Computed values

CH₂NH_ads → CH₂_ads + NH_ads step on the Ru/Si-terminated surface of CsCl-type RuSi(110) by harmonic transition-state theory on RPBE//rev-vdW-DF2 -> log10 of the forward rate coefficient in s⁻¹ at 200 °C -1.4, log10 of the forward rate coefficient in s⁻¹ at 300 °C 1.3, log10 of the forward rate coefficient in s⁻¹ at 400 °C 3.1, log10 of the reverse rate constant in s⁻¹ at 300 °C, per site at unit coverages 2.5, log₁₀ of the surface reaction probability per collision from the gas phase at 300 °C -14.0
bare Cu(111), reaction [C4H9S]* + Ru(tmm)(CO)3 → [C4H9S]Ru(tmm)(CO)2* + CO (Ru(tmm)(CO)3 = tricarbonyl(trimethylenemethane)ruthenium) at a full inhibitor layer of butanethiol (bound by BuSH → C4H9S* + ½ H2; 6.1 per nm²), 1.48 nm² cell by optB88-vdW//r²SCAN+rVV10 (remark: not checked against measurements; from a constrained structure, not a true saddle) -> energy of the transition state with respect to the separated reactants 7.15 eV, surface reaction barrier starting from the adsorbed state 7.59 eV
pristine Pt(111) surface, reaction H2 → H* + H* (dissociative adsorption), 1.07 nm² cell by rev-vdW-DF2//r²SCAN+rVV10 (remark: not checked against measurements; its electronic state is in doubt) -> ΔE_ads before reaction (negative if bound) -0.04 eV, energy of the product relative to the separated reactants -0.78 eV, best-site reaction energy, separated reactants to product (best of the sites found) -0.86 eV
TiN (titanium mononitride) (Fm3̄m), (5 1̄ 1) face, unreconstructed, vicinal to (100), second lowest-energy edge termination in PBEsol at midway chemical potentials, whose least coordinated atom is Ti with 3 neighbours, with 0.5 fewer N atoms per period than the crystal and its terraces would have by r²SCAN+rVV10 on rescaled PBEsol geometries (remark: not checked against measurements; a single point with large forces left, so relaxing it would change the energy; run without spin, though a magnetic state lies lower) -> surface energy per unit area (chemical potentials midway between the pure elements' limits) 2.76 J/m²
gaseous HfCp(OMe)3, name: (cyclopentadienyl)trimethoxohafnium by binary-encounter-Bethe (BEB) theory on Hartree-Fock orbitals with an ωB97M-V threshold (remark: not checked against measurements; Hartree-Fock's electronic state may differ from DFT's) -> ⟨σ_ion v⟩ for Maxwellian electrons at kT_e = 2 eV 7.2e-16 m³/s, ⟨σ_ion v⟩ for Maxwellian electrons at kT_e = 3 eV 5.3e-15 m³/s, ⟨σ_ion v⟩ for Maxwellian electrons at kT_e = 5 eV 3.3e-14 m³/s, ⟨σ_ion v⟩ for Maxwellian electrons at kT_e = 10 eV 1.7e-13 m³/s
amorphous In-Ga oxide (In:Ga = 1:1), In atom (with a share of the trapped electrons; neighbours O at 2.10, 2.15, 2.19 and 2.30 Å; nearest metal In at 2.91 Å; 2.0 Å from the defect) at an O vacancy holding one H (charge -1; as H on metal; the missing O was bonded to 3 In and 1 Ga; nearest metals In at 2.0 Å, Ga at 2.1 Å, In at 2.2 Å, In at 2.4 Å and Ga at 3.2 Å) by LAK on r²SCAN geometries (remark: such values missed their lab check, which had only other elements; a learned potential made the glass; it may ionize in a larger cell; metals trap two of the electrons, and in HSE06 such forms are almost never as stable as charge +1) -> ¹¹⁵In quadrupole coupling C_Q (eQV_zz/h) 185 MHz, EFG asymmetry parameter η 0.81
Σ9 (552)/(-1-12)[1-10] asymmetric tilt grain boundary in CsCl-type NiAl by r²SCAN + Landauer transport (remark: this method missed its lab check on pure metals' clean boundaries; may depend on the cell's size) -> AR 0.879 fΩ m², mean probability of electron backscattering into the (552) grain for incidence from that grain 48.1 %, mean probability of electron backscattering into the (1̄1̄2) grain for incidence from that grain 47.8 %, Landauer–Büttiker conductance per unit area 0.5458 ×10¹⁵ S/m²
beta-gallium(III) oxide, zinc substituting for gallium (Zn_Ga), in its lowest form at each charge by HSEsol (remark: the supercell may bias an open shell's anisotropy; not checked against measurements) -> dE_f/dε for biaxial strain in the (001) plane, tension positive, q = 0 -51 meV/%, formation energy change per unit tensile strain under [100] uniaxial stress, defect charge 0 -7 meV/%
Mo(CO)₆ on an amorphous SiO₂ surface with an Si-CH₃ density of 4.1 nm⁻², coverage 0.69 per nm², intact by RPA@PBEsol//r²SCAN+rVV10 (remark: not checked against measurements; one small patch, and a learned potential made the glass) -> E_slab+ads − E_slab − E_ads,free -0.45 eV
gas-phase reaction Ir(hfac)(CO)2 → Ir(CF3)(CO)2 + CF3C(O)CHCO, hfac: hexafluoroacetylacetonate by ωB97M-V//PBE0-D3(BJ) (remark: not checked against measurements) -> reaction enthalpy at 298 K 279.9 kJ mol⁻¹
CuAu-ordered Ga₀.₅Al₀.₅As (P4̄m2), germanium substituting for arsenic (Ge_As), an ordered alloy by hybrid DFT (HSE06) -> r_min(Ge–Al), charge state q = 0 2.43 Å, Δr(Ge) from the lattice site, q = 0 0.06 Å
rock salt tantalum monocarbide, magnesium substituting for tantalum (Mg_Ta) by DFT (PBEsol) (remark: not checked against measurements) -> elastic dipole P, with Pij = P δij (positive for expansion of the host) -0.4 eV
Li2IrIn (F-43m) by DFT (r2SCAN) (remark: not checked against measurements) -> In p contribution to the projected density of states at the Fermi level 36 %
hydrogen interstitial defect in amorphous In-Ga-Zn oxide of metal composition In:Ga:Zn = 2:2:1, 168-atom sample no. 4 by r²SCAN + transition-state theory (remark: a learned potential made the glass; not checked against measurements) -> kinetic isotope effect for diffusion, DH/DD, at 100 °C 1.9, kinetic isotope effect for diffusion, DH/DD, at 200 °C 1.7, kinetic isotope effect for diffusion, DH/DD, at 300 °C 1.6, kinetic isotope effect for diffusion, DH/DD, at 400 °C 1.6
Cl_O defect in a-In-Ga-O (In/Ga = 1/5), at an O site originally bonded to Ga at 1.89 Å, Ga at 1.93 Å, Ga at 2.06 Å, Ga at 2.28 Å by DD-PBE0 (remark: a learned potential made the glass; not checked against measurements; one site in one model; includes a lasting rearrangement of the glass; a lower form of another sort isn't counted) -> reaction energy ΔE for V_O (charge 0) + ½Cl₂ → filled site (charge +1) with EF at the conduction band minimum (negative if favourable) -1.47 eV, reaction energy ΔE for V_O (charge +2) + ½Cl₂ → filled site (charge +1) with EF at the conduction band minimum (negative if favourable) -2.10 eV
ZrO₂, orthorhombic Pbca, antipolar, V_O site fraction 3.12%, uncompensated, stress-free, Zr32O62 cell by r²SCAN+rVV10 (remark: not checked against measurements) -> computed energy band gap (counting any defect levels) 1.33 eV
the gas-phase dissociative ionization e⁻ + WF(NH2) → WF⁺ + NH2 + 2 e⁻ by ωB97M-V//ωB97X-D3(BJ) (remark: not checked against measurements; a ground state's spin is unsure) -> thermochemical threshold at 0 K 12.61 eV
[In(C₆H₄O₂)(OH)(H₂O)₃] species in an aqueous medium, octahedral, singlet, ligand bound by 2 phenolic O; ligand, in any protonation state: catecholate by B3LYP-D4/C-PCM with no outer waters -> highest harmonic vibrational frequency 3818 cm-1
an intermediate of the gas-phase oxidative addition NbCp(CO)3 + H2 → NbH2Cp(CO)3, singlet, with both the old and the new bonds by ωB97X-D3(BJ) -> breaking H–H bond length 0.84 Å, Mayer bond order of the hydrogen–hydrogen bond that breaks during the reaction 0.66, Nb–H distance (bond formed in the reaction) 1.94 Å, Mayer bond order of the Nb–H bond formed in the reaction 0.26
amorphous InGaZnO₄ cooled from the melt at 270 K/ps, Zn atom (bonded to 4 O; 2.91 Å from the defect) at interstitial H (charge +1; as a hydroxyl; nearest metals Ga at 2.4 Å, In at 2.6 Å, In at 2.8 Å, Zn at 2.9 Å and Ga at 3.1 Å) by DFT (r2SCAN) (remark: not checked against measurements; a learned potential made the glass; without the cell's charged background, about 0.2 eV higher per unit of positive charge; with the core hole its sign may differ) -> initial-state Zn 1s binding energy relative to the average for zinc in the defect-free film -0.59 eV, Zn 1s binding energy shift in the initial-state approximation, relative to the same atom without the defect -0.01 eV
gas-phase ion-pair formation e⁻ + MeNH2 → CH2NH2⁺ + H⁻ + e⁻, parent molecule: methylamine by PBE0-D3(BJ)//ωB97X-D3(BJ) (remark: not checked against measurements) -> thermochemical threshold at 0 K 9.56 eV
gas-phase reaction Al(CH3CH(CH2)CH3)2Br → AlH(CH3CH(CH2)CH3)Br + CH3C(CH2)CH3 by PBE0-D3(BJ) (remark: the same calculation in ωB97M-V missed its lab check on main-group barriers; the saddle lies below the separated products) -> activation enthalpy ΔH‡ at 298 K, one step 103.2 kJ mol⁻¹, single-step activation entropy at 298 K and 1 bar -14 J/(mol K)
gaseous [(LiCl)2]⁻, doublet, rearranged, anion of: lithium chloride dimer by ωB97X-D3(BJ) (remark: the ion is at best metastable) -> Li–Li interatomic distance 3.893 Å, smallest Li–Cl separation 2.114 Å
Ru(CO)₃(PF₃)⁻ formation through loss of neutral CO in DEA to gaseous Ru(CO)₄(PF₃) by B2GP-PLYP-D3(BJ)//ωB97X-D3(BJ) (remark: not checked against measurements) -> thermochemical threshold at 0 K -0.67 eV